DFT results

(001)-oriented SnMoTi2 surface in P4/mmm, top layer a half-occupied layer of Sn, then Ti by r2SCAN meta-GGA => mean tensile surface stress (τ11 + τ22)/2 3.9 N/m
(10-12)-oriented Mg2CaN2 surface in P-3m1, top layer N, then Mg, from the bulk band edges by HSE06 hybrid DFT => E_vac − E_VBM 4.30 eV
ZnRh2O4 in Fd-3m, Rh on Zn's site by r2SCAN with HSE06 band edges => luminescence band width at 300 K for capture of a hole by the defect with charge -1 0.25 eV
(110)-oriented Li6O5PBr surface in F-43m, top layer 2 Li, then O, from the bulk band edges by HSE06 hybrid DFT => E_vac − E_VBM 6.89 eV
baddeleyite (ZrO2), chlorine at the oxygen position by HSE06 hybrid DFT (remark: the host may rearrange around Cl_O(+3)) => μ_spin(q = +3) 0 μB
Cu2CdSnS4 in Pmn21, Co on Sn's site by DD-RSH-CAM => ε(0/-2) − Ev 0.66 eV, Ec − ε(0/-2) 0.90 eV
BaCu2O2 in I41/amd, Cu vacancy by r2SCAN with HSE06 band edges (remark: further charges may be stable) => number of singly occupied orbitals in the 0 charge state 1, number of singly occupied orbitals in the -1 charge state 0.00
K2ZnSb(SH)S3 in P-1, F on S's site, site 2i at 0.22 0.61 0.95, in equilibrium with the phases into which the crystal would decompose by r2SCAN with HSE06 band edges => defect formation enthalpy with the Fermi energy at midgap 1.61 eV